Calculated properties

Task: estimate the DD-PBE0 on HSE06 geometries result for Al<sub>Ga</sub>-Ca<sub>Ga</sub> in GaN (charge 0, spin 1/2, about C1 symmetry, nucleus: Ga with 4 N at 1.92 to 1.98 Å, 1.98 Å from the atom with the most spin).
Answer: quadrupole coupling eQVzz/h of ⁶⁹Ga 24.3 MHz and net spin on the atom (in its Voronoi cell) -0.005 electrons